Calculated properties

r2SCAN+rVV10 gives Hg2Ge2Sb3P (C2) a bulk modulus of 55 GPa.
DFT (r2SCAN) predicts that Ba2MoO4 (I4/mmm) has a relative area of the {001} form in the equilibrium morphology of 48.2 %.
DFT (LDA) gives Zr8N7 (C2/m) a spin-fluctuation contribution μs to the electron-electron repulsion of 0.05.
RPBE gives the SmMn6Sn6(20-21) surface (P6/mmm) a surface energy per unit area of 0.93 J/m².